DFT results

Task: estimate the r2SCAN+rVV10 result for a Ti atom (bonded to 4 Cl, and to 2 O of the surface) of intact adsorbed TiCl4 on non-crystalline Al$_2$O$_3$ carrying 7.2 OH per nm² of surface (areal coverage of 0.90 per square nanometer) (remark: one small patch, and a learned potential made the glass; the surface is metastable, as it has a lower form).
Answer: shortest Ti–Cl bond 2.20 Å, length of the longest titanium–chlorine bond 2.31 Å, shortest Ti(adsorbate)–O(surface) bond length 2.12 Å, longest Ti–O bond length to the surface 2.45 Å and height above the topmost non-hydrogen atom of the adsorbate-free surface 0.0 Å